Computed values

1. TiSnS$_{4}$ [C2/m, #12]: rev-vdW-DF2 density of states within about 0.4 eV of the Fermi level 0.219 states/eV per atom
2. TaWSi$_{4}$ [C2/m, #12], neutral missing tungsten atom, 36-atom cell: r2SCAN+SOC density of states within about 0.4 eV of the Fermi level 0.279 states/eV per atom
3. Al2Cu [P-3m1]: LAK density of states within about 0.4 eV of the Fermi level 0.239 states/eV per atom
4. WMoGeSi$_{3}$ [P4mm, #99], rhenium-for-molybdenum substitution, 1 in 4: PBE+rVV10L density of states within about 0.4 eV of the Fermi level 0.164 states/eV per atom
5. niobium(IV) selenide, ultrathin sheet, under -0.75% of biaxial strain in its plane: DFT (r2SCAN) (remark: doubtful) density of states within about 0.4 eV of the Fermi level 0.690 states/eV per atom
6. BiTaSe$_{4}$, ultrathin sheet: DFT (PBEsol) density of states within about 0.4 eV of the Fermi level 0.297 states/eV per atom
7. SnGe [R-3m], neutral O interstitial, 28-atom cell: SCAN density of states within about 0.4 eV of the Fermi level 0.060 states/eV per atom
8. W$_{3}$MoS$_{4}$Te$_{4}$ [Pm, #6], phosphorus-for-sulfur substitution (site 2 of 4), 1 in 8: PBE+D3(BJ) density of states within about 0.4 eV of the Fermi level 0.272 states/eV per atom